DFT results

When Ga replacing Al near the interface of an amorphous Al2O3 layer on amorphous InGaZnO4 (at a depth of 0.3 Å in amorphous InGaZnO4 from interface 1, 5-fold coordinated by O) is calculated with TASK (remark: one site in one model; shallow levels aren't counted), the stable charge across the gap of amorphous InGaZnO4 is 0.00 e. We ran HISS on C on O's site with added F near the interface of amorphous SiO2 on amorphous InGaZnO4 (model 2) (6.6 Å from interface 1 on the amorphous InGaZnO4 side) (remark: one site in one model; shallow levels aren't counted; includes a wider rearrangement of the stack) and found that its stable charge across the gap of amorphous InGaZnO4 is 3 e.